{"compound": "C3Ge2Si3", "space_group": "Pm", "system": "Ga_Ge center (site 2 of 2), on 1 of 8 sublattice sites", "method": "DFT-HSE06", "density of states within about 0.4 eV of the Fermi level [states/eV per atom]": 0.107}